Compound & Case & Theory & Remark & Shortest bond length Hf-O [Å] & Longest bond length Hf-O [Å] & Bond length Hf-F [Å] & Bond length Hf-Cl (to the adsorbate) [Å] \\
\hline
F-terminated amorphous HfO2 (6.7 F nm⁻²) & surface Hf atom (bonded to 5 O and F, and to Cl of the adsorbate; 3.2 Å below the adsorbate-free surface's top heavy atom) beside reacted HCl (split into Cl (on Hf) and H (on O)), at a coverage of 0.84/nm² & r²SCAN+rVV10 & one small patch, and a learned potential made the glass; the surface is metastable, as it has a lower form; other products may be lower & 2.05 & 2.73 & 2.13 & 2.44 \\